{"formula": "scandium zirconium tantalum oxide ScZrTaO₆", "sg": "P4₂nm", "case": "+2.4% biaxial strain in the (001) plane, other dimensions held", "xc": "r²SCAN", "lowest ω_opt(Γ) (< 0 if imaginary) [cm^-1]": 49.42}
{"formula": "Sr2OIBr", "sg": "Ima2", "case": "+1.5% biaxial strain in the (100) plane", "xc": "GGA-PBEsol", "remark": "without LO-TO splitting", "highest-frequency Γ mode without LO–TO splitting [cm^-1]": 466}